{"formula": "iron thiogallate (FeGa2S4)", "sg": "#82", "xc": "r2SCAN", "formation energy relative to the convex hull [meV per atom]": 9, "energy of cohesion [eV per atom]": 3.91, "mass per unit volume [g cm⁻³]": 3.62}
{"formula": "lead aluminate (PbAl2O4)", "sg": "#40", "xc": "r2SCAN+SOC", "SOC-induced valence-band spin splitting [meV]": 0.00, "SOC-induced conduction-band spin splitting [meV]": 9, "SOC-induced spin-splitting parameter α (conduction band) [eV Å]": 0.20}